Within HSE06 hybrid DFT, In₇S₁₀ in R32 is found to have a theoretical energy band gap of 2.65 eV.
IrSI in Pmmn was studied in HSE06 hybrid DFT, where its theoretical energy band gap equals 0.97 eV.
Within HSE06 hybrid DFT, C₁₇H₁₆INO₂ in P2₁ is found to have a theoretical energy band gap of 3.78 eV.
SrCu4Sb2 in P42/mnm was studied in HSE06 hybrid DFT, where its theoretical energy band gap equals 0.00 eV.
Within HSE06 hybrid DFT, CaGd₄O₇ in P1̄ is found to have a theoretical energy band gap of 5.30 eV.
Within HSE06 hybrid DFT, Rb2WBr5Cl in Fmm2 is found to have a theoretical energy band gap of 1.19 eV.
Within HSE06 hybrid DFT, Fe₂Pd₈Ge in C2/m is found to have a theoretical energy band gap of 0.00 eV.
rhombohedral GST-427 was studied in HSE06 hybrid DFT, where its theoretical energy band gap equals 0.54 eV.
Rb2AgPuCl6 in I4/m was studied in r²SCAN+rVV10, where its theoretical energy band gap equals 1.08 eV.
Within r2SCAN meta-GGA, Sr2BiCmO6 in P21/c is found to have a theoretical energy band gap of 1.22 eV.
Within r2SCAN meta-GGA, La₃Ni₂PtSn₃ in P6̄2m is found to have a theoretical energy band gap of 0.00 eV.
Ba₂Zr₂Si₃O₁₂ in P2₁3 was studied in HSE06 hybrid DFT, where its theoretical energy band gap equals 6.14 eV.
Within r2SCAN meta-GGA, Y2Pt4AgGa3 in P-4m2 is found to have a theoretical energy band gap of 0.00 eV.
Within HSE06 hybrid DFT, MgFe₂O₅ in Cmcm is found to have a theoretical energy band gap of 1.24 eV.
Sn₆Br₅Cl₇ in Amm2 was studied in r²SCAN+rVV10, where its theoretical energy band gap equals 2.21 eV.
PbIr₂O₆ in P3̄1m was studied in r2SCAN meta-GGA, where its theoretical energy band gap equals 0.00 eV.
Within HSE06 hybrid DFT, Hf2TiPt4Sb4 in I-42m is found to have a theoretical energy band gap of 1.15 eV.
Within r²SCAN+rVV10, cadmium sulfide in R3m is found to have a theoretical energy band gap of 1.56 eV. In the lab, CdS (phase not stated) shows a band gap of 2.4 eV (direct, bulk).
Within r²SCAN+rVV10, SrY₆Te₈ in Fm3̄m is found to have a theoretical energy band gap of 0.00 eV.
Within HSE06 hybrid DFT, MnPa₆Cl₁₅ in Fmm2 is found to have a theoretical energy band gap of 0.77 eV.
Within r²SCAN+rVV10, SrZnSb₂ in I4/mmm is found to have a theoretical energy band gap of 0.00 eV.
Within HSE06 hybrid DFT, CoSeI in Pmmn is found to have a theoretical energy band gap of 0.39 eV.
Rb₂GdF₆ in P6̄2m was studied in HSE06 hybrid DFT, where its theoretical energy band gap equals 0.00 eV.
Np₃O₈F₂ in P1̄ was studied in HSE06 hybrid DFT, where its theoretical energy band gap equals 3.36 eV.
Li5NpO6 in C2/m was studied in HSE06 hybrid DFT, where its theoretical energy band gap equals 2.95 eV.
RbLiBeF₄ in P6₃ was studied in HSE06 hybrid DFT, where its theoretical energy band gap equals 9.20 eV.
C₇H₁₇EuO₁₁ in P1̄ was studied in r²SCAN+rVV10, where its theoretical energy band gap equals 0.68 eV.
NaCr(CO₃)(SO₄) in P2₁ was studied in HSE06 hybrid DFT, where its theoretical energy band gap equals 4.88 eV.
Within HSE06 hybrid DFT, PaCuGeO in P4/nmm is found to have a theoretical energy band gap of 0.00 eV.
AgCo₅S₈ in F4̄3m was studied in HSE06 hybrid DFT, where its theoretical energy band gap equals 0.00 eV.
Within HSE06 hybrid DFT, LiRa₂IO₆ in Fm3̄m is found to have a theoretical energy band gap of 4.00 eV.
Within r2SCAN meta-GGA, SrPd6Ag6 in Immm is found to have a theoretical energy band gap of 0.00 eV.